Calculated properties

Task: estimate the HSE06@PBE result for LaYAl$_{2}$O$_{6}$ [R32].
Answer: computed band gap 6.68 eV

Q: What does DFT (PBEsol) give for TaW$_{3}$S$_{8}$ [Pmm2]?
A: The density of states within about 0.4 eV of the Fermi level is 0.212 states/eV per atom.

Task: estimate the EAM (force field) result for a (100) slab of CuAl$_{6}$ [C2/m] (16.8 Å film).
Answer: surface energy 0.95 J/m²

Task: estimate the PBEsol+D3(BJ)+SOC result for Cd on the Ga site (Cd$_{Ga}$) in Au$_{2}$InGa$_{2}$ [P6$_{3}$/mmc] (25% Cd).
Answer: density of states within about 0.4 eV of the Fermi level 0.346 states/eV per atom

Task: estimate the WC result for a (010) slab of BiSbSeTe$_{2}$ [Cm] (6.4 Å film).
Answer: work function 4.38 eV

Q: What does DFT (r2SCAN) give for a (010) slab of Ge$_{2}$SeTe [Cm] (6.1 Å film)?
A: The mean distance to the nearest neighbour is 2.537 Å, the distance between the film's outermost nuclei is 4.141 Å and the shortest distance between two atoms is 2.313 Å.

Q: What does DFT (PBE) give for Ni2PdAu [Pmm2]?
A: The volume is 14.1 Å³ per atom.

When CuInSe2 (I-42d) is measured, the formation enthalpy is -200 kJ/mol, or -0.52 eV/atom.
Q: What does DFT (PBEsol) give for alpha-copper indium selenide?
A: The formation energy is -0.41 eV per atom.

Q: What does DFT (PBEsol) give for Hf3WAl2C2 [P3m1]?
A: The lattice constant a is 3.174 Å and the lattice constant c is 14.03 Å.

Task: estimate the DFT (PBE) result for BiAlO3 [I4/mcm].
Answer: formation energy -2.05 eV per atom

Q: What does r2SCAN+rVV10 give for SnGeS2Se2 [Pm]?
A: The hole mass (harmonic mean over directions) is 0.555 m_e.

Q: What does MACE-MPA-0 (machine-learned potential) give for a (110) slab of SnSi$_{3}$ [C2/m] (11.6 Å film, hydrogen-capped)?
A: The surface energy relative to the bulk and H2 molecules is 0.148 J/m².

Q: What does DFT (PBE) give for CsBa$_{2}$PI$_{2}$ [P$\bar{6}$m2]?
A: The computed widest gap near the Fermi level is 1.184 eV and the computed gap between filled and empty levels is 1.184 eV.

Q: What does PW91 give for a (010) film of NiCu$_{5}$ (about 11 Å thick)?
A: The density of states within about 0.2 eV of the Fermi level is 0.409 states/eV per atom.

Q: What does DFT (PBE) give for a (010) slab of PtAuSn$_{8}$ [C222] (11.8 Å film)?
A: The surface energy is 0.31 J/m².

Q: What does DFT (r2SCAN) give for a neutral vacant Ge site (Va$_{Ge}$) in BaIn$_{2}$SiGe [I4mm] (25-atom cell)?
A: The density of states within about 0.4 eV of the Fermi level is 0.381 states/eV per atom.